Simulation summary

Within PBE, hexagonal Co3P4Rh3Sc (space group P-6m2) is found to have a largest local spin magnetic moment μ_spin of 0.000 Bohr magnetons. trigonal MoSe6Te2W3 (space group P3m1) was studied in r2SCAN (remark: doubtful: it includes the strain energy of another functional's geometry), where its formation energy per atom equals -0.5 eV per atom. Within LDA, a two-dimensional crystal of CrPSe4 (biaxially strained in plane by +1.5%) is found to have a net magnetic moment μ of 0.5 Bohr magnetons per atom. tetragonal NbO3Rb (space group P4mm) (fixed KNbO3 cell) was studied in GW (G0W0 from LDA), where its calculated band gap equals 2.9 eV. Within AM05, orthorhombic HfN4Ti3 (space group Cmmm) ((001) in-plane biaxial strain of +2%) is found to have a D(E) averaged from about 0.2 eV below to about 0.2 eV above E_F of 0.442 states/eV per atom. Within SevenNet-0 (machine-learned potential), orthorhombic Hf7Sr (space group Pmm2) ((001) in-plane biaxial strain of +0.75%) (remark: doubtful: it relaxed to a cell whose proportions differ from the given one's by over 8%) is found to have a strain energy of 0.593 meV per atom and an average in-plane normal stress (+ tensile, − compressive) of 0.529 GPa. orthorhombic CrNbO4 (space group Cmmm) was studied in PBEsol, where its D(E) averaged from about 0.2 eV below to about 0.2 eV above E_F equals 0.195 states/eV per atom, its spin polarisation of the electronic states near the Fermi level equals 83.41 % and its largest local spin magnetic moment μ_spin equals 2.677 Bohr magnetons. Ga2AlPAs2 (space group Imm2) was studied in PBEsol, where its bulk modulus B equals 75 GPa. Sr2HfTaO6 (space group C2/m) was studied in PBEsol, where its mass density equals 7.926 g/cm^3, its nearest-neighbor distance averaged over all atoms equals 2.130 Å, its unit-cell edge length a equals 9.883 Å, its lattice constant b equals 5.713 Å, its c lattice constant equals 5.746 Å and its β angle of the conventional unit cell equals 125.5 °. Within PBEsol, hexagonal InPbSi (space group P6_3/mmc) is found to have a D(E) averaged from about 0.2 eV below to about 0.2 eV above E_F of 0.528 states/eV per atom. B1 NZr ([111] axis strained uniaxially by +3%) was studied in PBEsol, where its unit-cell edge length a equals 4.572 Å, its mass density equals 7.322 g/cm^3, its nearest-neighbor distance averaged over all atoms equals 2.286 Å, its shortest N nearest-neighbour distance equals 2.286 Å, its distance from nitrogen to the furthest atom in its first coordination sphere equals 2.286 Å and its mean transverse strain ε_trans equals -0.854 %. Experimentally, unstrained NZr (Fm-3m) has a density of 7.32 g/cm³ (theoretical density). Experimentally, unstrained NZr (NaCl type, Fm-3m) has a = 4.56 Å. monoclinic Cu2N2Sr (space group P2/m) ((010) in-plane biaxial strain of -1.5%) was studied in r2SCAN+D3(BJ), where its D(E) averaged from about 0.2 eV below to about 0.2 eV above E_F equals 0.644 states/eV per atom.